{"compound": "TiZrS2Se2", "space_group": "P-3m1", "method": "rVV10", "formation energy [eV per atom]": -1.33}
{"compound": "Mg3In2Ga3", "space_group": "Immm", "method": "r2SCAN", "formation energy [eV per atom]": -0.07}
{"compound": "CaSc2HfO6", "space_group": "P4/mmm", "method": "PBEsol", "formation energy [eV per atom]": -2.90}
{"compound": "Ta2Ru3IrCo2", "space_group": "Pmm2", "method": "PBEsol", "formation energy [eV per atom]": -0.29}